Compound	Symmetry	Functional	Remark	Highest Γ-point phonon frequency [cm-1]
C6H10O3	#145	r2SCAN+D3(BJ)	without LO-TO splitting	3451
AgAuIn8	#21	MACE-MPA-0 (machine-learned potential)	without LO-TO splitting	132